| compound | system | method | result | observed |
|---|---|---|---|---|
| beta-PdCu | +1% uniaxial strain along [110] | MEAM (force field) | lowest optical phonon at the zone centre (negative if imaginary) 172.1 cm⁻¹ | - |
| AlB2-type ZrB2 | at 10 GPa | PBEsol | bulk modulus 289 GPa | ZrB2 (P6/mmm) at ambient pressure: bulk modulus = 218 GPa |